Calculated properties

Q: What does HSE06+D3(BJ) give for HfSn<sub>3</sub>S<sub>2</sub>Se<sub>6</sub> in P2/m?
A: The calculated largest spacing between adjacent energy levels near the Fermi level is 0.310 eV and the calculated occupied-unoccupied gap is 0.310 eV.

Q: What does r2SCAN give for Hf-site vanadium in HfIrCuAl in F-43m (substituted fraction x = 1/8)?
A: The density of states within about 0.4 eV of the Fermi energy is 0.531 states/eV per atom.

Task: estimate the TPSS result for Sn substituting for Al (site 2 of 3) in Y2AgAl8 in Cmmm (1 in 24) (remark: doubtful: it includes the strain energy of another functional's geometry).
Answer: substitution energy E<sub>sub</sub> 0.18 eV

Task: estimate the r2SCAN result for L12 Pt<sub>3</sub>Pb.
Answer: cell parameter a 4.093 Å, D<sub>calc</sub> 19.18 g/cc, mean nearest-neighbor separation 2.895 Å and average distance d<sub>avg</sub> from Pt to the 12 nearest atoms 2.895 Å
Experimentally, Pt3Pb (Pm-3m) has a = 4.04 Å (L1_2 (AuCu3 type)).

Task: estimate the HSE06 result for a (110) slab of CaSc<sub>4</sub>Ni<sub>5</sub> in P4/mmm (6.7 Å thick layer).
Answer: vacuum work function 3.35 eV

Task: estimate the SevenNet-0 (machine-learned potential) result for a (100) slab of KNOF<sub>2</sub> in Pnma (3.4 Å thick layer).
Answer: γ<sub>surf</sub> 0.15 J m-2

Q: What does HSE06 give for In-site Cd (CdIn) in CaLaZnIn in F-43m (substituted fraction x = 1/8)?
A: The density of states within about 0.4 eV of the Fermi energy is 0.430 states/eV per atom.

Q: What does PBEsol give for the (100) surface of Cd5S3Te2 in Imm2 (4.3 Å film)?
A: The E<sub>vac</sub> − E<sub>CBM</sub> is 3.64 eV.

Q: What does PET-OMat-S (machine-learned potential) give for As-site Au (AuAs) (6-fold site) in arsenic selenide in C2/m (substituted fraction x = 1/12) (remark: doubtful: it includes the strain energy of another functional's geometry)?
A: The substitution energy E<sub>sub</sub> is 0.66 eV.

Task: estimate the r2SCAN result for Hf<sub>2</sub>ZnC in R-3m.
Answer: E<sub>f</sub> -0.68 eV per atom

Q: What does r2SCAN give for ordered Ba<sub>0.5</sub>Ca<sub>1.5</sub>Ag<sub>2</sub>SeTeF<sub>2</sub> in I4mm?
A: The E<sub>f</sub> is -2.15 eV per atom.

Task: estimate the MACE-MPA-0 (machine-learned potential) result for a neutral N-site vacancy (VN) (site 1 of 4) in ordered MgSn<sub>0.5</sub>Si<sub>0.5</sub>N<sub>2</sub> in P2<sub>1</sub> (32-atom supercell, elemental reference states).
Answer: defect formation enthalpy ΔH<sub>f</sub> 1.45 eV

Q: What does HSE06 give for ordered Ga<sub>0.4</sub>Al<sub>0.6</sub>As<sub>0.6</sub>Sb<sub>0.4</sub> in I-4m2?
A: The cell parameter a is 4.158 Å, the length of lattice vector c is 29.38 Å, the D<sub>calc</sub> is 4.503 g/cc, the mean nearest-neighbor separation is 2.532 Å and the smallest interatomic separation is 2.490 Å.

Task: estimate the LDA result for N-site O (ON) in GaAlNSb in Cc (substituted fraction x = 1/8) (remark: doubtful: it includes the strain energy of another functional's geometry).
Answer: substitution energy E<sub>sub</sub> -1.73 eV

Q: What does PBEsol give for a (010) slab of Mn<sub>3</sub>Fe<sub>2</sub>Co (around 8 Å in thickness, indices relative to the ordered structure's axes) (remark: doubtful)?
A: The cell parameter a is 2.726 Å, the unit-cell parameter b is 11.93 Å, the mean nearest-neighbor separation is 2.338 Å and the thickness between the outermost atoms is 6.372 Å.

Task: estimate the PBEsol result for a (110) slab of Zr<sub>3</sub>RhN (≈9-Å-thick layer with the outermost Zr substituted by Hf, indices in the ordered crystal's lattice basis).
Answer: mean nearest-neighbor separation 2.267 Å, thickness between the outermost atoms 8.210 Å and d<sub>NN</sub> between a substituted site and the rest of the film 2.035 Å

Q: What does r2SCAN give for Nb<sub>2</sub>VSe<sub>4</sub> in C2/m (remark: not the ground state)?
A: The mean atomic volume is 19.9 Å³/atom.

Task: estimate the r2SCAN result for a (11-20) slab of Ba<sub>4</sub>N<sub>2</sub>HBr in R-3m (8.0 Å thick layer).
Answer: extent of the slab's atomic coordinates along the surface normal 7.413 Å and smallest interatomic separation 2.492 Å

Task: estimate the r2SCAN result for LaNiFeAl<sub>2</sub> in P4/nmm.
Answer: magnetization M 0.35 μB/atom

Q: What does MACE-MPA-0 (machine-learned potential) give for a (10-11) slab of HfFe<sub>6</sub>Sn<sub>6</sub> in P6/mmm (4.1 Å thick layer) (remark: not the ground state)?
A: The γ<sub>surf</sub> is 0.99 J m-2.

Q: What does r2SCAN give for the (10-10) surface of Nb2V3Fe in P63/mmc (4.3 Å film)?
A: The vacuum work function is 4.12 eV.

Task: estimate the LDA result for a (110) slab of Ag<sub>2</sub>SiAs<sub>2</sub> in I-42d (12.0 Å thick layer) (remark: doubtful: it includes the strain energy of another functional's geometry).
Answer: γ<sub>surf</sub> 0.59 J m-2

Task: estimate the PBEsol result for MgZrSn in P4/nmm.
Answer: bulk elastic modulus 84 GPa

Task: estimate the r2SCAN result for a (11-20) slab of IrCo<sub>4</sub>Ni<sub>3</sub> in P3m1 (5.1 Å thick layer).
Answer: calculated band gap 0.00 eV